PW6B95-D3(BJ)//ωB97X-D3(BJ) gives the gas-phase proton-transfer reaction TiBr4 + CH3SH → Ti(CH3S)Br3 + HBr (remark: the same calculation in ωB97M-V missed its lab check on activation energies) an activation enthalpy at 298 K (from separated reactants, singlet path) of 67.9 kJ/mol.
r2SCAN+rVV10//rev-vdW-DF2 gives N2H4 adsorbed on Ru(0001) precovered with 2.9 tmm per nm² (1.02 nm² cell, tmm: trimethylenemethane) (remark: the same calculation in rev-vdW-DF2 missed its lab check on clean surfaces) an adsorption energy (negative if bound) of -0.90 eV and a change in adsorption energy from the clean surface (positive if weaker) of 1.01 eV.
r2SCAN gives a Zn atom (bonded to 4 O at 1.95 to 2.06 Å) in amorphous indium zinc oxide with an atomic In:Zn ratio of 1:2 (pristine structure from quench run 7) (remark: such values missed their lab check; a learned potential made the glass) a quadrupole coupling C_Q of ⁶⁷Zn of 17.8 MHz and a field-gradient asymmetry η of 0.68.
r2SCAN-D4//ωB97X-D3(BJ) predicts that the gas-phase dissociative ionization e⁻ + CrCp(OH) → Cr(OH)⁺ + Cp + 2 e⁻ (remark: not checked against measurements) has a thermochemical threshold energy at 0 K of 10.95 eV.
r2SCAN+rVV10//rev-vdW-DF2 gives the reaction HCO* → CO* + H* on Al-terminated Ni2Al3(10-11) (remark: not checked against measurements) a reaction energy (each species adsorbed separately) of 1.02 eV.
transition-state theory on rev-vdW-DF2//r2SCAN+rVV10 predicts that the ligand transfer O* + COCl2 → O-COCl* + Cl*, which hands Cl to a top Si atom (originally bonded to 4 O) on amorphous SiO2 bearing 1.4 free OH groups per nm² (1.45 nm² slab cell) (remark: not checked against measurements; one patch of a glass that a learned potential made; the site is in a strained three-membered ring; the surface is metastable, as it has a lower form) has a log10 of the rate of crossing the barrier in s⁻¹ (from the gas at 1 Torr, per free site, 150 °C) of -13.0, a log10 of the rate of crossing the barrier in s⁻¹ (from the gas at 1 Torr, per free site, 250 °C) of -10.4, a log10 of the rate of crossing the barrier in s⁻¹ (from the gas at 1 Torr, per free site, 350 °C) of -8.6, a log10 of the rate constant of crossing the barrier in s⁻¹ (from the adsorbed state, 150 °C) of -6.1, a log10 of the rate constant of crossing the barrier in s⁻¹ (from the adsorbed state, 250 °C) of -2.6 and a log10 of the rate constant of crossing the barrier in s⁻¹ (from the adsorbed state, 350 °C) of -0.3.
r2SCAN on HSE06 geometries gives a pair made of Ni in an interstitial position and Zn on a lattice site in diamond cubic silicon (Fd-3m) (charge -1, spin 1/2, about Cs symmetry, nucleus: Si with 4 Si at 2.33 to 2.45 Å and 1 Ni at 2.34 Å, 2.34 Å from the atom with the most spin, mean of 2 alike) a net spin on the atom (in its Voronoi cell) of -0.002 electrons.
PBE0-D3(BJ)/SMD//B3LYP-D4 with 12 explicit outer waters predicts that the acid dissociation [Te(C3H2O4)(OH)5]⁻ ⇌ [TeO(C3H2O4)(OH)4]²⁻ + H⁺ in aqueous solution (ligand, in any protonation state: malonate) (remark: the same calculation in ωB97M-V/SMD missed its lab check; the method's mean absolute error on like measurements is 2.2 log units) has a pKa at 25 °C of 6.3.
PBEsol+SOC + Landauer transport predicts that the Ru-doped Σ3 (112)[1-10] symmetric tilt grain boundary of fcc Ir (occupying Ir lattice sites, 1.38 solutes per nm²) (remark: the same calculation in r2SCAN missed its lab check on pure metals' clean boundaries; the solute hardly binds there; the solute's site lies off the boundary plane; may not be converged) has a specific resistance added to the clean boundary's of 0.017 fΩ m², a specific resistance of 0.618 fΩ m², a mean electron reflection probability of 54.0 % and a Landauer conductance per area of 0.8738 ×10¹⁵ S/m².
DLPNO-CCSD(T)/CBS//B3LYP-D4 plus ωB97M-V/SMD solvation predicts that the aqueous cleavage of the Si-Si bond of SiH(SiH3)2-SiH3 (a cluster model of silicon) by F⁻ (no further explicit waters, etchant at 1 mol/L, associative path) (remark: this method missed its lab check; the change with temperature is unreliable; rough, as its top isn't a saddle; with so few waters the barrier may be far off) has a log10 of the Eyring rate per bond in s⁻¹ (80 °C, 1 mol/L of etchant) of 3.7.
HSE06-D3(BJ)//r2SCAN+rVV10 gives the etch step (*Ge)Ge(OH)3 + HCl(g) → *GeH + GeCl(OH)3(g) (HCl breaking the last Ge-Ge back bond) on Ge(111), with one H on each top Ge atom (1.25 nm² cell) (remark: its k-points omit Γ, so the gap may be too wide) a theoretical gap of the thin slab with its surface states (before the step) of 1.82 eV, a highest occupied level of the slab (before the step, relative to vacuum) of -5.00 eV, a lowest unoccupied level of the slab (before the step, relative to vacuum) of -3.18 eV, a theoretical gap of the thin slab with its surface states (at the transition state) of 1.82 eV, a theoretical gap of the thin slab with its surface states (after the step, with any gaseous product gone) of 1.82 eV and a highest occupied level of the slab (after the step, with any gaseous product gone, relative to vacuum) of -4.87 eV.
r2SCAN on HSE06 geometries predicts that a pair made of a substitutional S impurity at the As site and antisite Ga on the As sublattice in zinc-blende gallium(III) arsenide (F-43m) (charge 0, spin 1/2, about C1 symmetry, nucleus: S with 4 Ga at 2.43 to 2.52 Å, part of the defect, 4.06 Å from the atom with the most spin) (remark: sensitive to the k-mesh; the isotropic part lacks core polarization) has an isotropic ³³S hyperfine coupling a of -1.08 MHz and an axial ³³S hyperfine coupling b (A∥ = a + 2b) of 0.22 MHz.
r2SCAN predicts that an N vacancy with added OH near the interface of Si3N4 on the polar faces of GaN (1.2 Å into the amorphous Si3N4 from interface 1, the Ga face, (0001), of GaN against Si3N4) (remark: one site in one model; a metastable level in HSE06; the passivant doesn't stay bonded at the defect; the same calculation in HSE06 missed its lab check) has a transition level above valence band of GaN (+2/+1) of 2.09 eV and a transition level above valence band of GaN (+1/0) of 1.41 eV.
ωB97M-V/SMD//B3LYP-D4 with 12 explicit outer waters predicts that the aqueous-phase deprotonation step [Au(C2H3O2)(H2O)] → [Au(C2H3O2)(OH)]⁻ + H⁺ (ligand, in any protonation state: acetate) (remark: this method missed its lab check; the method's mean absolute error on like measurements is 1.6 log units) has a pKa at 25 °C of 7.4 and a standard Gibbs energy of reaction at 25 °C of 42.0 kJ/mol.
rev-vdW-DF2 gives the reaction SiH3N(CH3)2* → N(CH3)2* + SiH3* on Si-terminated CoSi2(111) precovered with 3.4 acac per nm² (1.49 nm² cell, acac: acetylacetonate) (remark: this method missed its lab check on clean surfaces' barriers; the surface itself rearranges; the layer rearranges into a lower form than its reference; an adsorbed state may be short-lived; it may split as it lands; the layer has a lower arrangement that the search missed; counts from the reactant's rearranged layer; the top may be too high, as its layer is in a higher form than the reactant's) an activation barrier from the adsorbed reactant of 1.61 eV.
RPBE on r2SCAN geometries predicts that Ni diffusion via vacancies in ScAl (Pm-3m) (substitutional on the Sc site, paired with V_Sc) (remark: the same calculation in r2SCAN missed its lab check; the whole cell distorts, so it may depend on the cell's size; may not be converged with the cell's size; an upper bound) has an activation energy of diffusion at a fixed vacancy concentration of 1.48 eV.